Simulation summary

Crystal	Case	Functional	Remark	Activation energy from the adsorbed state [eV]
ScF$_{3}$(100) slab at its fivefold-coordinated site	ligand transfer F* + GaCl3 → Cl* + GaFCl2, which hands Cl to a top Sc atom (originally bonded to 5 F), surface area of 1.62 nm² per cell	ωB97M-V//r2SCAN+rVV10	r2SCAN+rVV10 missed its lab check on barriers; no saddle was found	2.56